Computed values

Compound & Space group & Case & Functional & Remark & Result \\
\hline
Mg2Na14Te9 & P-3 & Mg-on-Na antisite, Wyckoff position 2c at (0, 0, 0.25), growth conditions giving the defect its lowest formation energy & r2SCAN+rVV10 with HSE06 band edges & further charges may be stable & formation energy in the +1 charge state with the Fermi level at the valence band maximum -1.78 eV; formation energy in the -1 charge state with the Fermi level at the valence band maximum 5.04 eV \\
Ba2SiTe2S2 & P21/m & (001) surface, ending in Ba over Te & r2SCAN+rVV10 & - & E_surf 0.48 J m-2 \\
double perovskite Ba2InO6Ta & - & vacancy on the Ta sublattice, under the most favorable growth conditions for the defect & r2SCAN with HSE06 band edges & further charges may be stable & defect formation energy E^f for a mid-gap Fermi level 1.98 eV \\
CaMnSb2(001) surface & P4/nmm & 2 Sb termination above Ca & r2SCAN+rVV10 & - & work function 5.17 eV \\
AlInP2(001) surface & I-42d & a half-occupied layer of InAl termination above 2 P, from the bulk band edges & DFT-r2SCAN & - & E_vac − E_VBM 5.20 eV \\
Ca2PO3N & Pnma & (010) surface, ending in O over Ca2PON & DFT-r2SCAN & - & unoccupied surface-state depth (E_c − E_ss) 0.94 eV; tensile surface stress τ averaged over in-plane directions 1.4 N/m \\
SiAs4Se8 & F-43m & Si on As's site & r2SCAN+rVV10 with HSE06 band edges & - & number of unpaired electrons per defect of charge +1 0.00; number of unpaired electrons per defect of charge 0 1; number of unpaired electrons per defect of charge -1 0.00 \\
chalcopyrite BCuS2(102) surface & - & S termination above Cu2B2S2 & DFT-r2SCAN & - & E_surf 0.47 J m-2 \\
InP & - & Se substitutional on P next to a vacancy on the In sublattice & DFT-HSE06 & Se_P–v_In can rearrange into a lower defect; shallow levels aren't counted & most negative stable charge state -2 e \\
Cr2MnTe6 & C2/m & - & r2SCAN+rVV10 & - & exfoliation energy (E_exf) 25.1 meV Å⁻²; layer exfoliation energy (ΔE_exf) 108 meV atom⁻¹; exfoliation energy of the unrelaxed monolayer 31.4 meV Å⁻²; exfoliation energy relative to a lower-energy bulk stacking 25.5 meV Å⁻²; N(E_F) of the monolayer 0.30 per eV per atom \\
CdSiAsP & I-42d & random alloy & DFT-r2SCAN & - & volume per atom 22.5 Å3/atom \\
Zr6MnTe2 & P-62m & (11-20) surface, ending in 2 Zr over MnTe2 & DFT-r2SCAN & - & work function 3.11 eV \\